DFT results

We ran MACE-MPA-0 (machine-learned potential) on hexagonal Zr₆CoIn₂ (No. 189) and found that its modulus of rigidity (Hill average) is 41.79 GPa, its VRH-averaged elastic modulus E is 110.4 GPa, its single-crystal elastic constant C11 is 163.2 GPa, its single-crystal elastic constant C12 is 77.13 GPa, its single-crystal elastic constant C13 is 81.19 GPa and its single-crystal elastic constant C33 is 123.8 GPa.

When rhombohedral MgTi₄S₈ (No. 166) is calculated with DFT-r2SCAN, the lattice constant a is 6.843 Å and the c is 18.49 Å.

We ran N12 on trigonal SrCaCu₂P₂ (112̄0) (No. 164) (4.0-Å-thick slab) and found that its electron affinity is 2.21 eV.

We ran DFT-PBEsol on In7PAsSb5 (P1) and found that its theoretical E_gap (HOMO-LUMO) is 0.000 eV.

We ran DFT-HSE06 on a (100)-oriented surface of dreyerite (bismuth vanadate) (11.0-Å-thick slab) and found that its surface formation energy is 0.29 J/m^2.

When Pt incorporated on the Ag sublattice in chalcopyrite silver aluminum telluride (sublattice concentration 1/8) is calculated with DFT-r2SCAN, the lattice constant a is 6.405 Å, the c is 11.87 Å, the average bond length at the dopant site (4 nearest neighbors) is 2.663 Å and the ΔV/V (per-atom volumes) is -1.087 %.

We ran DFT-PBEsol on a neutral I-on-Hg antisite defect in orthorhombic KHgC₂N₂I (No. 63) (28-atom simulation cell, with respect to the elemental phases) and found that its defect formation enthalpy ΔHf is 1.94 eV.

When a neutral Zn-on-Hf antisite defect in tetragonal HfPd₅Zn (No. 123) (periodic cell with 28 atoms) is calculated with DFT-r2SCAN, the electronic density of states near the Fermi level (within about 0.4 eV) is 0.546 states/eV per atom.

When tetragonal U₂Cu₂As₃O (No. 129) is calculated with DFT (LDA), the electronic density of states near the Fermi level (within about 0.4 eV) is 1.448 states/eV per atom, the spin polarisation of the electronic states near the Fermi level is 75.01 % and the maximum spin magnetic moment on a single atom is 2.085 μ_B.

We ran DFT-HSE06 on a neutral Ag vacancy in TiAgF6 (P-1) (32-atom cell) (remark: doubtful: the run may have ended in a false, metastable or unconverged electronic or spin state) and found that its theoretical E_gap (HOMO-LUMO) is 0.000 eV.

We ran MACE-MPA-0+D3(BJ) (machine-learned potential) on Cl incorporated on the S sublattice (next to 3 Sn) in monoclinic HfSnS₂Se₂ (No. 12) (sublattice concentration 1/8) and found that its energy of substitution is -0.69 eV.

When a neutral O interstitial in NiCu15 (P-6m2) (48-atom cell) is calculated with HSEsol, the electronic density of states near the Fermi level (within about 0.4 eV) is 0.239 states/eV per atom.

We ran DFT-PBEsol on a neutral Ni-on-Cu antisite defect in tetragonal Co₂NiCuAl₄ (No. 123) (periodic cell with 32 atoms) and found that its electronic density of states near the Fermi level (within about 0.4 eV) is 0.539 states/eV per atom, its spin polarisation of the electronic states near the Fermi level is -3.82 %, its total spin moment ms of the cell is 2.767 μ_B and its maximum spin magnetic moment on a single atom is 0.327 μ_B.

When tetragonal YTe₂ (100) (No. 129) (15.3-Å-thick slab) is calculated with optPBE-vdW (remark: doubtful: it includes the strain energy of another functional's geometry), the surface formation energy is 0.46 J/m^2.

We ran r²SCAN+D3(BJ) on a neutral Sc vacancy defect (site 1 of 2) in monoclinic Sc₂BiSbTe₆ (No. 8) (periodic cell with 30 atoms) (remark: doubtful: the moment doesn't fit the electron count, so bands are partly filled on this k-mesh) and found that its total spin moment ms of the cell is 2.778 μ_B and its maximum spin magnetic moment on a single atom is 0.461 μ_B.

When Sn incorporated on the Zn sublattice in tetragonal Mg₆IrZn (No. 139) (sublattice concentration 1/9) is calculated with optB86b-vdW, the electronic density of states near the Fermi level (within about 0.4 eV) is 0.329 states/eV per atom.

We ran DFT-r2SCAN on Br incorporated on the S sublattice in orthorhombic Ag₂CdSnS₂Se₂ (No. 42) (sublattice concentration 1/8) and found that its lattice constant a is 8.333 Å, its b-axis length is 8.407 Å, its c is 12.24 Å, its average bond length at the dopant site (4 nearest neighbors) is 2.905 Å and its ΔV/V (per-atom volumes) is 2.160 %.

When rhombohedral Y₆BiO₁₂ (No. 148) is calculated with vdW-DF-cx, the electronic density of states near the Fermi level (within about 0.4 eV) is 0.591 states/eV per atom.

When the (100) surface of Cs2PdHgCl6 (I4/mmm) (7.4 Å film) is calculated with DFT-r2SCAN, the ionization potential (IP) is 6.27 eV.

We ran DFT-r2SCAN on a neutral Ag vacancy (site 3 of 4) in Ag9Al2Sn (P4/mmm) (24-atom cell) and found that its mean radial displacement of the defect's first coordination shell (positive outward) is -0.061 Å and its maximum change in position of a host atom is 0.105 Å.

When triclinic AlGa₄N₃As₂ (No. 1) is calculated with DFT-r2SCAN, the mixing energy relative to Al₅N₃As₂ and Ga₅N₃As₂ in the C2 structure is -20.85 meV atom⁻¹.

When monoclinic Bi₂Te₂Se (No. 11) is calculated with TM (remark: doubtful: it includes the strain energy of another functional's geometry), the E_form is -0.24 eV per atom. When Bi2Te2Se (R-3m) is measured, the formation enthalpy is -112 kJ/mol.

When orthorhombic TiCuB (001) (No. 63) (4.5-Å-thick slab) is calculated with DFT-r2SCAN, the average distance from each atom to its closest neighbor is 2.059 Å, the slab thickness d between the centres of the outermost atoms is 3.091 Å and the separation of the closest pair of atoms is 1.717 Å.

When tetragonal Ba₂Sr₂P₂O (100) (No. 139) (7.2-Å-thick slab) is calculated with DFT-HSE06 (remark: doubtful: it includes the strain energy of another functional's geometry), the surface formation energy is 0.87 J/m^2.

We ran DFT (LDA) on a sheet of ZrSiTe (P4/nmm) (2 layers) and found that its energy of cleavage is 0.43 J/m^2.

When the (100) surface of Mo2CoNi (I4/mmm) (5.5 Å film) is calculated with DFT-r2SCAN, the electronic density of states near the Fermi level (within about 0.2 eV) is 0.814 states/eV per atom, the spin polarisation of the electronic states near the Fermi level is -0.53 % and the maximum spin magnetic moment on a single atom is 1.659 μ_B.

We ran DFT-HSE06 on a neutral Au-on-Pd antisite defect in trigonal Pd₂Au₃In₃ (No. 157) (periodic cell with 24 atoms) and found that its electronic density of states near the Fermi level (within about 0.4 eV) is 0.204 states/eV per atom.

When a sheet of YFBr2 (P63/mmc) (1 layer) is calculated with r²SCAN+D3(BJ), the energy of cleavage is 0.20 J/m^2.

We ran WC on a (001)-oriented surface of powellite (calcium molybdate) (11.3-Å-thick slab) and found that its ionization potential (IP) is 7.37 eV.

When RbBeCl3 (Cmc21) is calculated with PET-OMAD-S (machine-learned potential), the cell volume per atom is 27.1 Å3/atom.

When AlB2-type BaGa2 (P6/mmm) is calculated with TM, the electronic density of states near the Fermi level (within about 0.2 eV) is 0.645 states/eV per atom and the mean Fermi velocity ⟨vF⟩ is 3.185 10⁵ m/s.

We ran DFT-r2SCAN on a neutral Ga vacancy defect (next to 6 Fe, 7 Ga and 1 Zr) in monoclinic ZrFe₅Ga₇ (No. 5) (periodic cell with 26 atoms) and found that its mean radial displacement of the defect's first coordination shell (positive outward) is -0.040 Å and its maximum change in position of a host atom is 0.573 Å.